Simulation summary

With HSE06, we obtain for Al3Ca2Rh (space group P6_3/mmc, hexagonal) a density of states within about 0.4 eV of the Fermi level of 0.400 states/eV per atom.
Calculations on the (100) ordered In0.8Al0.2P0.8As0.2 surface (space group I-4m2, tetragonal) (8.3 Å film) with optPBE-vdW (remark: doubtful: it includes the strain energy of another functional's geometry) yield a surface energy of 0.71 J/m2.
With r²SCAN, we obtain for a neutral Ca-on-Au antisite in ordered Ba0.5Ca0.5Au (space group Fm-3m, cubic) (32-atom cell) a mean outward shift of the defect site's first shell of neighbours of 0.204 Å and a largest shift of a host atom of 0.333 Å.
With vdW-DF2, we obtain for LaYPd2 (space group P4/mmm) a density of states within about 0.4 eV of the Fermi level of 0.839 states/eV per atom.
With r²SCAN, we obtain for the (110) CdO3Zn2 surface (space group I4/mmm, tetragonal) (6.7 Å film) a mean distance to the nearest neighbour of 2.115 Å, a distance between the film's outermost nuclei of 4.833 Å and a shortest distance between two atoms of 2.037 Å.
Calculations on chalcopyrite magnesium germanium phosphide with PBEsol yield a calculated widest gap near the Fermi level of 1.285 eV and a calculated gap between filled and empty levels of 1.285 eV. Measurements on MgGeP2 (sphalerite, F-43m) find a band gap of 2.0 eV.
Calculations on Ga6Mn5 (space group Immm, orthorhombic) with SevenNet-l3i5 (machine-learned potential) yield a lowest optical phonon at the zone centre (negative if imaginary) of 75.62 cm⁻¹.
With PBEsol, we obtain for AgAl6In5Ti4 (space group Fmmm, orthorhombic) an energy of formation of -0.21 eV/atom.
With r²SCAN, we obtain for a neutral O vacancy (6-fold site) in Na2NiO2 (space group Cmc21) (30-atom cell) a largest shift of a host atom of 0.092 Å.
With PBEsol, we obtain for a neutral Pt atom occupying a Cm lattice site in CmPt2 (space group Fd-3m, cubic) (24-atom cell) a density of states within about 0.4 eV of the Fermi level of 0.588 states/eV per atom, a spin polarisation near the Fermi level of -1.26 %, a net spin moment of the cell of 48.29 μB and a largest spin moment on one atom of 6.696 μB.
Calculations on the (010) SnTi3 surface (space group Cmcm, orthorhombic) (15.6 Å film) with r2SCAN+D3(BJ) yield a work function of 4.00 eV.
Calculations on the (10-10) BaCoO2 surface (space group P3_121, trigonal) (11.5 Å film) with r²SCAN (remark: doubtful: the cell isn't fully relaxed) yield a calculated band gap of 0.55 eV.
With PBEsol, we obtain for a neutral P vacancy (site 3 of 3) in In4NP3 (space group P3m1, trigonal) (32-atom cell, from the pure elements) (remark: doubtful) a defect formation energy of 1.89 eV.
With r2SCAN-L, we obtain for a Lu atom occupying a vanadium lattice site in rutile vanadium dioxide (1 in 8) (remark: doubtful: it includes the strain energy of another functional's geometry) a substitution energy of -1.77 eV.
Calculations on a neutral La-on-Lu antisite (site 1 of 2) in La3LuO6 (space group R-3, rhombohedral) (40-atom cell, from the pure elements) with SevenNet-l3i5 (machine-learned potential) yield a defect formation energy of 0.67 eV.
With r2SCAN+rVV10+SOC, we obtain for the (11-20) surface of ZrAgAl (space group P-6m2) (4.5 Å film) a work function of 4.29 eV.